Hafnium replacing tantalum in tetragonal intermetallic Ta₄Mo₅ [I4/mmm, No. 139] (1-in-12 replacement) was studied in r2SCAN+SOC, where its density of states within about 0.4 eV of the Fermi energy equals 0.686 states/eV per atom.

PdTe2 [P-3m1] was studied in rev-vdW-DF2, where its density of states within about 0.4 eV of the Fermi energy equals 0.494 states/eV per atom.

Within MS-PBEl, barium replacing lanthanum (3-fold site) in orthorhombic intermetallic La₅Ru₂Zn [Fmmm, No. 69] (1-in-20 replacement) is found to have a density of states within about 0.4 eV of the Fermi energy of 0.892 states/eV per atom.

Within vdW-DF2, a neutral iridium-on-bismuth antisite in monoclinic iridium silver bismuth oxide IrAgBi₂O₈ [P2/m, No. 10] (cell size N_atoms = 24) is found to have a density of states within about 0.4 eV of the Fermi energy of 0.675 states/eV per atom.

Iron replacing copper in tetragonal NiCuYBaO₅ [P4mm, No. 99] (1-in-4 replacement) was studied in PBEsol (remark: doubtful), where its density of states within about 0.4 eV of the Fermi energy equals 0.367 states/eV per atom, its degree of spin polarisation around EF equals 7.05 %, its M_tot per cell equals 5.135 Bohr magnetons and its maximum local spin moment equals 2.693 Bohr magnetons.

Within rVV10, a neutral Se vacancy (site 2 of 6) in HfZr3Se6Te2 [P3m1] (36-atom cell) is found to have a density of states within about 0.4 eV of the Fermi energy of 0.384 states/eV per atom.

Ta substituting for Mo (next to 4 S and 2 Se) in MoVS3Se [P1] (1 in 4) was studied in LDA, where its density of states within about 0.4 eV of the Fermi energy equals 0.616 states/eV per atom, its M_tot per cell equals 0.004 Bohr magnetons and its maximum local spin moment equals 0.002 Bohr magnetons.

rhombohedral ordered Sn₀.₂₅Ge₀.₇₅ [R3̄m, No. 166] was studied in PBEsol, where its density of states within about 0.4 eV of the Fermi energy equals 0.083 states/eV per atom.

SnGe13 [P1] was studied in PBEsol, where its density of states within about 0.4 eV of the Fermi energy equals 0.053 states/eV per atom.

Molybdenum replacing chromium in monoclinic lanthanum chromium carbide La₂Cr₂C₃ [C2/m, No. 12] (1-in-8 replacement) was studied in r2SCAN+rVV10, where its density of states within about 0.4 eV of the Fermi energy equals 0.619 states/eV per atom.

Within LDA, P substituting for Te (8-fold site) in Y7Co2Te2 [Imm2] (1 in 6) is found to have a density of states within about 0.4 eV of the Fermi energy of 0.948 states/eV per atom.

A neutral gallium-on-selenium antisite (site 2 of 2) in monoclinic GaY₄TeSe₂ [P2/m, No. 10] (cell size N_atoms = 32) was studied in r2SCAN, where its density of states within about 0.4 eV of the Fermi energy equals 0.346 states/eV per atom.

Within mBEEF, platinum replacing palladium in tetragonal calcium palladium ruthenium germanide CaPdRuGe₂ [I4̄m2, No. 119] (1-in-5 replacement) is found to have a density of states within about 0.4 eV of the Fermi energy of 0.346 states/eV per atom.

Within r2SCAN+SOC, hexagonal indium selenide In₂Se [P6₃/mmc, No. 194] is found to have a density of states within about 0.4 eV of the Fermi energy of 0.275 states/eV per atom.

Niobium replacing tantalum (next to 4 Co and 8 Ru) in tetragonal intermetallic Ta₂Ru₅Co [P4/mmm, No. 123] (12.5% Nb-doped) was studied in mBEEF, where its density of states within about 0.4 eV of the Fermi energy equals 1.058 states/eV per atom.

Indium replacing gallium (site 2 of 3) in orthorhombic intermetallic Ca₂ZnGa₄Al₃ [C222, No. 21] (1-in-12 replacement) was studied in r2SCAN+SOC, where its density of states within about 0.4 eV of the Fermi energy equals 0.208 states/eV per atom.

A neutral scandium-on-magnesium antisite in tetragonal ordered Mg₀.₅Zn₀.₅Sc [P4/mmm, No. 123] (cell size N_atoms = 32) was studied in HSE06, where its density of states within about 0.4 eV of the Fermi energy equals 0.703 states/eV per atom.

Ga substituting for Au in Sc2AuAg3 [P4mm] (1 in 4) was studied in LDA, where its density of states within about 0.4 eV of the Fermi energy equals 0.364 states/eV per atom.

cubic intermetallic Ta₃Mo [Fm3̄m, No. 225] was studied in MS0, where its density of states within about 0.4 eV of the Fermi energy equals 1.042 states/eV per atom.

Zinc replacing cobalt (next to 4 Co and 4 Ir) in cubic intermetallic IrCo₂Ga [F4̄3m, No. 216] (1-in-16 replacement) was studied in r2SCAN, where its density of states within about 0.4 eV of the Fermi energy equals 0.538 states/eV per atom, its degree of spin polarisation around EF equals -45.67 %, its M_tot per cell equals 26.78 Bohr magnetons and its maximum local spin moment equals 2.018 Bohr magnetons.

monoclinic VTi₅C₃N₃ [Pm, No. 6] was studied in PBEsol, where its density of states within about 0.4 eV of the Fermi energy equals 0.375 states/eV per atom.

Within HISS, P substituting for N in Ti3ZnN [Cmcm] (1 in 6) is found to have a density of states within about 0.4 eV of the Fermi energy of 0.377 states/eV per atom.

Within OFR2, cadmium replacing aluminum in hexagonal tantalum aluminum carbide Ta₄AlC₃ [P6₃/mmc, No. 194] (25% Cd-doped) is found to have a density of states within about 0.4 eV of the Fermi energy of 0.291 states/eV per atom.

Within r2SCAN, hexagonal intermetallic ScZrPd₄Ga₂ [P6̄m2, No. 187] is found to have a density of states within about 0.4 eV of the Fermi energy of 0.536 states/eV per atom.